Calculated properties

At the r2SCAN+rVV10 level, NaSrGdCl6 (space group No. 143) shows an E_f of -2.65 eV/atom. According to r²SCAN, LuTaO4 (space group P21) has an E_f of -3.46 eV/atom.